Calculated properties

Task: estimate the r2SCAN+rVV10 result for one CO molecule in SiO2 (amorphous, ordinary density, from bond switching) (static geometry at the minimum-energy site of one simulation cell, centre 3.26 Å from the closest atom of the guest-free glass, closest contact C···O = 3.13 Å) (remark: the glass is a bond-switching model).
Answer: highest harmonic frequency from the guest-only partial Hessian 2180 cm⁻¹, rigid-host harmonic frequency ω of guest mode 2 (in descending order of frequency) 150 cm⁻¹, ω_harm of the guest (3rd highest mode, fixed host) 100 cm⁻¹, 4th highest harmonic frequency of the guest (host atoms fixed) 80 cm⁻¹ and 5th highest harmonic frequency of the guest (host atoms fixed) 60 cm⁻¹